Calculated properties

amorphous InGaZnO_x (In/Ga/Zn molar ratio 10/1/1), O atom (bonded to 4 In; 3.18 Å from the defect) at interstitial H (charge -1; as a hydroxyl; nearest metals In at 2.4 Å, In at 2.5 Å, In at 2.6 Å, In at 2.9 Å and In at 3.1 Å) by HSE06 on r²SCAN geometries (remark: such values missed their lab check; a learned potential made the glass; it may ionize in a larger cell; metals trap two of the electrons, and in HSE06 such forms are almost never as stable as charge +1) => quadrupole coupling C_Q of ¹⁷O 2.40 MHz
amorphous In$_2$O$_3$ (a-In$_2$O$_3$), O atom (neighbours In at 2.04 Å (which has 5 O), In at 2.14 Å (5 O), In at 2.18 Å (5 O), In at 2.19 Å (6 O); 3.24 Å from the defect) at an O vacancy holding one H (charge +1; as H on metal; the missing O was bonded to 3 In; nearest metals In at 2.0 Å, In at 2.2 Å, In at 2.5 Å, In at 3.2 Å and In at 3.7 Å) by HSE06 on r²SCAN geometries (remark: such values missed their lab check; a learned potential made the glass; the sign means little, as η is near 1) => quadrupole coupling C_Q of ¹⁷O -1.72 MHz, field-gradient asymmetry η 0.93
amorphous InGaZnO_x (In/Ga/Zn molar ratio 2/1/1), O atom (bonded to 2 In and 1 Zn at 2.00 to 2.11 Å), quenched structure 1, no defects by r2SCAN (remark: such values missed their lab check; a learned potential made the glass; the sign means little, as η is near 1) => quadrupole coupling C_Q of ¹⁷O -2.66 MHz, field-gradient asymmetry η 0.91
amorphous oxide of Ga and Zn in the atomic ratio 1:5, O atom (bonded to 3 Zn; 3.82 Å from the defect) at an O vacancy holding two H (charge 0; as two H on metals; the missing O was bonded to 2 Ga and 1 Zn; nearest metals Ga at 1.7 Å, Zn at 1.9 Å, Ga at 2.9 Å, Zn at 3.4 Å and Zn at 3.6 Å) by LAK on r²SCAN geometries (remark: such values missed their lab check; a learned potential made the glass; includes a lasting rearrangement of the glass) => quadrupole coupling C_Q of ¹⁷O 4.81 MHz
amorphous In-Zn oxide (In:Zn = 1:5), O atom (bonded to 1 In and 3 Zn; 3.91 Å from the defect) at interstitial H (charge +1; as a hydroxyl; nearest metals Zn at 2.5 Å, Zn at 2.5 Å, Zn at 2.6 Å, Zn at 2.7 Å and Zn at 2.8 Å) by LAK on r²SCAN geometries (remark: such values missed their lab check; a learned potential made the glass; includes a lasting rearrangement of the glass) => quadrupole coupling C_Q of ¹⁷O 1.86 MHz
amorphous InGaZnO_x (In/Ga/Zn molar ratio 4/1/1), O atom (of a hydroxyl; neighbours Zn at 2.02 Å (which has 4 O), In at 2.25 Å (5 O), In at 2.40 Å (5 O); H at 0.992 Å; 0.99 Å from the defect) at interstitial H (charge +1; as a hydroxyl; nearest metals Zn at 2.5 Å, In at 2.6 Å, Ga at 2.6 Å, In at 2.7 Å and In at 3.0 Å) by LAK on r²SCAN geometries (remark: such values missed their lab check; a learned potential made the glass) => quadrupole coupling C_Q of ¹⁷O -4.64 MHz, field-gradient asymmetry η 0.20
amorphous InGaZnO$_4$ (a-InGaZnO$_4$), O atom (bonded to 1 In, 1 Ga and 1 Zn; 3.60 Å from the defect) at an O vacancy (charge +2; the missing O was bonded to 1 In, 2 Ga and 1 Zn; nearest metals Ga at 2.3 Å, In at 2.4 Å, Ga at 2.5 Å, Ga at 2.8 Å and Zn at 2.9 Å) by LAK on r²SCAN geometries (remark: such values missed their lab check; a learned potential made the glass) => quadrupole coupling C_Q of ¹⁷O 4.39 MHz
amorphous Ga-Zn oxide (Ga:Zn = 2:1), O atom (bonded to 3 Ga; 3.00 Å from the defect) at interstitial H (charge +1; as a hydroxyl; nearest metals Ga at 2.4 Å, Zn at 2.5 Å, Ga at 2.7 Å, Ga at 2.8 Å and Zn at 2.8 Å) by LAK on r²SCAN geometries (remark: such values missed their lab check; a learned potential made the glass) => quadrupole coupling C_Q of ¹⁷O 5.32 MHz
amorphous oxide of In and Ga in the atomic ratio 1:1, O atom (neighbours Ga at 1.83 Å (which has 4 O), In at 2.05 Å (5 O), In at 2.19 Å (6 O); 2.9 Å from the defect) at an O vacancy (charge 0; the missing O was bonded to 3 In; nearest metals In at 1.7 Å, In at 1.9 Å, In at 2.6 Å, Ga at 3.4 Å and Ga at 3.5 Å) by r2SCAN (remark: such values missed their lab check; a learned potential made the glass) => quadrupole coupling C_Q of ¹⁷O 4.68 MHz, field-gradient asymmetry η 0.54
amorphous In-Ga-Zn oxide (In:Ga:Zn = 1:1:2), O atom (bonded to 1 In, 1 Ga and 1 Zn; 3.79 Å from the defect) at interstitial H (charge +1; as a hydroxyl; nearest metals Ga at 2.4 Å, Zn at 2.5 Å, Ga at 3.2 Å, In at 3.3 Å and In at 3.6 Å) by r2SCAN (remark: such values missed their lab check; a learned potential made the glass) => quadrupole coupling C_Q of ¹⁷O 3.91 MHz, field-gradient asymmetry η 0.08
amorphous In-Ga-Zn oxide (In:Ga:Zn = 4:2:3), O atom (bonded to 2 In and 2 Zn; 3.82 Å from the defect) at interstitial H (charge -1; as a hydroxyl; nearest metals In at 2.6 Å, In at 2.8 Å, Zn at 2.8 Å, In at 2.9 Å and Zn at 3.0 Å) by r2SCAN (remark: such values missed their lab check; a learned potential made the glass; it may ionize in a larger cell; metals trap two of the electrons, and in HSE06 such forms are almost never as stable as charge +1) => quadrupole coupling C_Q of ¹⁷O 2.72 MHz, field-gradient asymmetry η 0.48
amorphous oxide of In and Ga in the atomic ratio 3:1, O atom (bonded to 3 In and 1 Ga at 1.87 to 2.26 Å), quenched structure 4, no defects by r2SCAN (remark: such values missed their lab check; a learned potential made the glass) => quadrupole coupling C_Q of ¹⁷O -2.02 MHz, field-gradient asymmetry η 0.66
amorphous InGaZnO_x (In/Ga/Zn molar ratio 2/2/1), O atom (bonded to 2 In and 1 Ga at 1.95 to 2.13 Å), quenched structure 8, no defects by r2SCAN (remark: such values missed their lab check; a learned potential made the glass) => quadrupole coupling C_Q of ¹⁷O 3.09 MHz, field-gradient asymmetry η 0.65
amorphous oxide of In and Zn in the atomic ratio 2:1, O atom (bonded to 3 In; 2.43 Å from the defect) at an O vacancy holding two H (charge 0; as two H on metals; the missing O was bonded to 2 In and 2 Zn; nearest metals In at 2.1 Å, Zn at 2.2 Å, Zn at 2.3 Å, In at 2.3 Å and Zn at 3.3 Å) by r2SCAN (remark: such values missed their lab check; a learned potential made the glass) => quadrupole coupling C_Q of ¹⁷O 4.30 MHz, field-gradient asymmetry η 0.36
amorphous Ga-Zn oxide (Ga:Zn = 5:1), O atom (bonded to 3 Ga; 3.01 Å from the defect) at interstitial H (charge -1; as a hydroxyl; nearest metals Ga at 2.4 Å, Ga at 2.4 Å, Zn at 2.9 Å, Ga at 2.9 Å and Ga at 3.3 Å) by LAK on r²SCAN geometries (remark: such values missed their lab check; a learned potential made the glass; metals trap two of the electrons, and in HSE06 such forms are almost never as stable as charge +1) => quadrupole coupling C_Q of ¹⁷O -5.28 MHz
amorphous InGaZnO_x (In/Ga/Zn molar ratio 2/1/2), O atom (bonded to 2 In, 1 Ga and 1 Zn; 3.04 Å from the defect) at an O vacancy (charge 0; the missing O was bonded to 3 In and 1 Ga; nearest metals Ga at 1.6 Å, In at 1.9 Å, In at 2.4 Å, In at 2.4 Å and Ga at 3.5 Å) by LAK on r²SCAN geometries (remark: such values missed their lab check; a learned potential made the glass) => quadrupole coupling C_Q of ¹⁷O 2.81 MHz
amorphous In-Ga oxide (In:Ga = 1:5), O atom (bonded to 3 Ga; 1.78 Å from the defect) at interstitial H (charge +1; as a hydroxyl; nearest metals Ga at 2.3 Å, Ga at 2.4 Å, Ga at 2.5 Å, Ga at 2.8 Å and Ga at 3.4 Å) by HSE06 on r²SCAN geometries (remark: such values missed their lab check; a learned potential made the glass; includes a lasting rearrangement of the glass) => quadrupole coupling C_Q of ¹⁷O 4.45 MHz
amorphous InGaZnO_x (In/Ga/Zn molar ratio 1/3/6), O atom (bonded to 2 In and 1 Zn; 3.04 Å from the defect) at an O vacancy holding one H (charge -1; as H on metal; the missing O was bonded to 2 Ga and 2 Zn; nearest metals Ga at 1.3 Å, Zn at 1.8 Å, Zn at 2.0 Å, Zn at 3.1 Å and Ga at 3.6 Å) by r2SCAN (remark: such values missed their lab check; a learned potential made the glass; metals trap two of the electrons, and in HSE06 such forms are almost never as stable as charge +1; includes a lasting rearrangement of the glass) => quadrupole coupling C_Q of ¹⁷O -4.17 MHz, field-gradient asymmetry η 0.69
amorphous In-Ga-Zn oxide (In:Ga:Zn = 3:1:2), O atom (bonded to 2 In and 2 Zn at 1.99 to 2.15 Å), defect-free, quenched sample 1 by LAK on r²SCAN geometries (remark: such values missed their lab check; a learned potential made the glass) => quadrupole coupling C_Q of ¹⁷O 1.63 MHz
amorphous oxide of In and Zn in the atomic ratio 1:3, O atom (bonded to 4 Zn at 1.95 to 2.10 Å), quenched structure 4, no defects by LAK on r²SCAN geometries (remark: such values missed their lab check; a learned potential made the glass) => quadrupole coupling C_Q of ¹⁷O 1.40 MHz
amorphous In-Zn oxide (In:Zn = 1:1), O atom (bonded to 3 In and 1 Zn; 3.96 Å from the defect) at an O vacancy (charge +2; the missing O was bonded to 3 In and 2 Zn; nearest metals In at 2.0 Å, In at 2.4 Å, Zn at 2.5 Å, Zn at 2.7 Å and In at 2.7 Å) by LAK on r²SCAN geometries (remark: such values missed their lab check; a learned potential made the glass) => quadrupole coupling C_Q of ¹⁷O 3.23 MHz
amorphous InGaZnO_x (In/Ga/Zn molar ratio 5/1/3), O atom (bonded to 2 In and 1 Ga; 3.02 Å from the defect) at an O vacancy holding two H (charge 0; as two H on metals; the missing O was bonded to 3 In and 1 Ga; nearest metals Ga at 1.9 Å, In at 2.3 Å, In at 2.3 Å, In at 2.4 Å and In at 3.5 Å) by HSE06 on r²SCAN geometries (remark: such values missed their lab check; a learned potential made the glass) => quadrupole coupling C_Q of ¹⁷O 6.24 MHz
amorphous In-Ga-Zn oxide (In:Ga:Zn = 3:2:1), O atom (bonded to 2 In and 1 Ga; 3.26 Å from the defect) at an O vacancy holding one H (charge +1; as H on metal; the missing O was bonded to 3 In and 1 Ga; nearest metals In at 1.9 Å, In at 2.2 Å, In at 2.6 Å, Ga at 2.7 Å and In at 3.8 Å) by r2SCAN (remark: such values missed their lab check; a learned potential made the glass) => quadrupole coupling C_Q of ¹⁷O 6.15 MHz, field-gradient asymmetry η 0.63
amorphous In-Ga-Zn oxide (In:Ga:Zn = 1:2:1), O atom (bonded to 2 In and 1 Ga; 2.92 Å from the defect) at interstitial H (charge -1; as H on metal; nearest metals Ga at 1.6 Å, Ga at 2.4 Å, Ga at 2.7 Å, Ga at 2.8 Å and Zn at 3.4 Å) by r2SCAN (remark: such values missed their lab check; a learned potential made the glass; usually not the lowest form at this charge) => quadrupole coupling C_Q of ¹⁷O 6.08 MHz, field-gradient asymmetry η 0.47
amorphous InGaZnO_x (In/Ga/Zn molar ratio 5/1/6), O atom (bonded to 1 In and 3 Zn; 3.20 Å from the defect) at an O vacancy holding two H (charge +2; as one H on metal and a hydroxyl; the missing O was bonded to 2 In and 1 Ga; nearest metals Ga at 1.7 Å, In at 2.1 Å, Zn at 3.2 Å, In at 3.3 Å and Zn at 3.4 Å) by HSE06 on r²SCAN geometries (remark: such values missed their lab check; a learned potential made the glass) => quadrupole coupling C_Q of ¹⁷O 3.74 MHz
amorphous InGaZnO_x (In/Ga/Zn molar ratio 3/1/1), O atom (bonded to 2 In and 1 Ga; 2.62 Å from the defect) at an O vacancy (charge +2; the missing O was bonded to 1 In and 2 Ga; nearest metals Ga at 2.0 Å, In at 2.1 Å, Ga at 2.3 Å, Zn at 2.7 Å and In at 3.4 Å) by r2SCAN (remark: such values missed their lab check; a learned potential made the glass) => quadrupole coupling C_Q of ¹⁷O 4.22 MHz, field-gradient asymmetry η 0.65
amorphous oxide of In and Zn in the atomic ratio 5:1, O atom (bonded to 3 In; 2.40 Å from the defect) at interstitial H (charge -1; as a hydroxyl; nearest metals Zn at 2.1 Å, In at 2.5 Å, In at 2.5 Å, In at 2.6 Å and In at 3.2 Å) by LAK on r²SCAN geometries (remark: such values missed their lab check; a learned potential made the glass; it may ionize in a larger cell; metals trap two of the electrons, and in HSE06 such forms are almost never as stable as charge +1) => quadrupole coupling C_Q of ¹⁷O 5.36 MHz
amorphous oxide of In and Ga in the atomic ratio 1:2, O atom (bonded to 3 Ga; 2.64 Å from the defect) at interstitial H (charge +1; as a hydroxyl; nearest metals Ga at 2.3 Å, In at 2.5 Å, In at 2.5 Å, Ga at 2.7 Å and Ga at 2.9 Å) by LAK on r²SCAN geometries (remark: such values missed their lab check; a learned potential made the glass) => quadrupole coupling C_Q of ¹⁷O 4.76 MHz
amorphous oxide of Ga and Zn in the atomic ratio 1:1, O atom (bonded to 2 Ga and 1 Zn; 3.46 Å from the defect) at interstitial H (charge -1; as a hydroxyl; nearest metals Ga at 2.4 Å, Ga at 2.5 Å, Zn at 2.5 Å, Ga at 2.7 Å and Ga at 2.9 Å) by HSE06 on r²SCAN geometries (remark: such values missed their lab check; a learned potential made the glass; metals trap two of the electrons, and in HSE06 such forms are almost never as stable as charge +1; includes a lasting rearrangement of the glass) => quadrupole coupling C_Q of ¹⁷O 4.35 MHz
amorphous oxide of In and Zn in the atomic ratio 1:2, O atom (bonded to 2 In and 2 Zn; 3.24 Å from the defect) at interstitial H (charge -1; as a hydroxyl; nearest metals Zn at 2.4 Å, In at 2.4 Å, In at 2.8 Å, Zn at 3.0 Å and In at 3.0 Å) by LAK on r²SCAN geometries (remark: such values missed their lab check; a learned potential made the glass; it may ionize in a larger cell; metals trap two of the electrons, and in HSE06 such forms are almost never as stable as charge +1) => quadrupole coupling C_Q of ¹⁷O 1.95 MHz
amorphous oxide of In and Ga in the atomic ratio 2:1, O atom (bonded to 1 In and 2 Ga at 1.84 to 2.10 Å), quenched structure 1, no defects by LAK on r²SCAN geometries (remark: such values missed their lab check; a learned potential made the glass) => quadrupole coupling C_Q of ¹⁷O 4.01 MHz
amorphous InGaZnO_x (In/Ga/Zn molar ratio 2/1/3), O atom (bonded to 3 Zn; 1.40 Å from the defect) at interstitial H (charge -1; as a hydroxyl; nearest metals Zn at 2.4 Å, Zn at 2.5 Å, In at 2.6 Å, In at 2.6 Å and In at 2.7 Å) by HSE06 on r²SCAN geometries (remark: such values missed their lab check; a learned potential made the glass; metals trap two of the electrons, and in HSE06 such forms are almost never as stable as charge +1; includes a lasting rearrangement of the glass) => quadrupole coupling C_Q of ¹⁷O 3.29 MHz